Calculated properties

compound, case, method, remark, result
amorphous In-Ga-Zn oxide (In:Ga:Zn = 5:1:3), "In atom (bonded to 5 O; to 6 O without the defect; 2.62 Å from the defect) at interstitial H (charge -1; as a hydroxyl; nearest metals Zn at 2.4 Å, In at 2.5 Å, In at 2.6 Å, In at 2.9 Å and In at 3.1 Å)", DFT (r2SCAN), "not checked against measurements; a learned potential made the glass; it may ionize in a larger cell; metals trap two of the electrons, and in HSE06 such forms are almost never as stable as charge +1; includes a lasting rearrangement of the glass; without the cell's charged background, about 0.2 eV higher per unit of positive charge; with the core hole its sign may differ", "In 1s BE shift (initial state only) vs. mean In BE of the defect-free film -0.09 eV; In 1s binding energy shift in the initial-state approximation, relative to the same atom without the defect -0.01 eV"
surface reaction Si3H8* → SiH3SiH2SiH2* + H* on the Si-terminated IrSi(011) surface (axes b < a < c), -, RPBE//rev-vdW-DF2, it probably has a faster way to split; no saddle was found on the path; the top lies below the separated reactants or products, "highest energy on the proposed pathway, relative to the vapor-phase reactant 0.40 eV"
amorphous In-Ga-Zn oxide (In:Ga:Zn = 1:1:2), "O atom (of a hydroxyl; neighbours Zn at 2.14 Å (which has 5 O), In at 2.18 Å (6 O), In at 2.37 Å (6 O); H at 0.967 Å; 0.97 Å from the defect) at interstitial H (charge +1; as a hydroxyl; nearest metals Zn at 2.5 Å, Zn at 2.6 Å, In at 2.7 Å, In at 2.8 Å and Ga at 2.9 Å)", r2SCAN with a full core hole, such values missed their lab check; a learned potential made the glass; includes a lasting rearrangement of the glass, change in oxygen K-edge X-ray absorption onset energy from that of the same atom without the defect 1.64 eV; shift in the center of gravity of the O K-edge absorption relative to the same atom without the defect 1.04 eV
Si–Ge bond oxidation in Si(GeH3)F2-GeH3 (SiGe model cluster) by aqueous HO2⁻, "3 further explicit waters, etchant at 1 mol/L, multistep oxidation", B3LYP-D4/C-PCM, "this method missed its lab check; another path, with a much lower barrier, may be taken instead; ωB97M-V's barriers for Ge and SiGe are far above those from measured etch rates", increase in Gibbs energy at 25 °C across the pair of points setting the barrier in ωB97M-V 14.8 kJ mol⁻¹